DFT results

an isolated pair of neutral Rb and Re atoms (lowest electronic state found, relative to the separate atoms) was studied in scalar-relativistic ωB97M-V (remark: not checked against measurements; lacks spin-orbit coupling, which matters here), where its interaction energy (1.8 Å apart) equals 8.381 eV, its interaction energy (2 Å apart) equals 4.202 eV, its interaction energy (2.2 Å apart) equals 2.293 eV, its interaction energy (2.4 Å apart) equals 1.170 eV, its interaction energy (2.6 Å apart) equals 0.525 eV and its interaction energy (2.8 Å apart) equals 0.171 eV.

Within scalar-relativistic MP2, an isolated pair of neutral Al and Ca atoms (lowest electronic state found, relative to the separate atoms) (remark: not checked against measurements) is found to have an interaction energy (1.1 Å apart) of 54.95 eV, an interaction energy (1.2 Å apart) of 37.40 eV, an interaction energy (1.3 Å apart) of 25.45 eV, an interaction energy (1.4 Å apart) of 18.02 eV, an interaction energy (1.5 Å apart) of 13.16 eV and an interaction energy (1.6 Å apart) of 9.899 eV.

Within scalar-relativistic ωB97M-V, an isolated pair of neutral Cl and La atoms (lowest electronic state found, relative to the separate atoms) (remark: not checked against measurements) is found to have an interaction energy (0.6 Å apart) of 944.4 eV, an interaction energy (0.7 Å apart) of 568.8 eV, an interaction energy (0.8 Å apart) of 368.5 eV, an interaction energy (0.9 Å apart) of 246.9 eV, an interaction energy (1 Å apart) of 168.7 eV and an interaction energy (1.1 Å apart) of 114.9 eV.

a single gas-phase pair of neutral Y and Rh atoms (lowest-energy state found, with respect to the isolated atoms) was studied in scalar-relativistic ωB97M-V (remark: not checked against measurements), where its interaction energy (0.3 Å apart) equals 10483.4 eV, its interaction energy (0.35 Å apart) equals 7125.0 eV, its interaction energy (0.4 Å apart) equals 5057.1 eV, its interaction energy (0.45 Å apart) equals 3548.3 eV, its interaction energy (0.5 Å apart) equals 2555.0 eV and its interaction energy (0.6 Å apart) equals 1438.6 eV.

Within scalar-relativistic CCSD(T), an isolated pair of neutral Mn and Au atoms (lowest electronic state found, relative to the separate atoms) (remark: not checked against measurements) is found to have an interaction energy (1.3 Å apart) of 44.05 eV, an interaction energy (1.4 Å apart) of 28.89 eV, an interaction energy (1.5 Å apart) of 18.93 eV, an interaction energy (1.6 Å apart) of 11.62 eV, an interaction energy (1.8 Å apart) of 3.539 eV and an interaction energy (2 Å apart) of 0.001 eV.

Within scalar-relativistic ωB97M-V, a single gas-phase pair of neutral Co and Xe atoms (lowest-energy state found, with respect to the isolated atoms) (remark: not checked against measurements) is found to have an interaction energy (0.3 Å apart) of 8951.2 eV, an interaction energy (0.35 Å apart) of 6028.8 eV, an interaction energy (0.4 Å apart) of 4229.5 eV, an interaction energy (0.45 Å apart) of 3020.5 eV, an interaction energy (0.5 Å apart) of 2154.3 eV and an interaction energy (0.6 Å apart) of 1163.4 eV.

a single gas-phase pair of neutral Mn and Se atoms (lowest-energy state found, with respect to the isolated atoms) was studied in scalar-relativistic Hartree-Fock (remark: not checked against measurements), where its interaction energy (2 Å apart) equals 0.254 eV.

Within scalar-relativistic MP2, a single gas-phase pair of neutral Ar and Ru atoms (lowest-energy state found, with respect to the isolated atoms) (remark: not checked against measurements) is found to have an interaction energy (1.3 Å apart) of 30.94 eV, an interaction energy (1.4 Å apart) of 20.55 eV, an interaction energy (1.5 Å apart) of 13.70 eV, an interaction energy (1.6 Å apart) of 9.040 eV, an interaction energy (1.8 Å apart) of 4.016 eV and an interaction energy (2 Å apart) of 1.681 eV.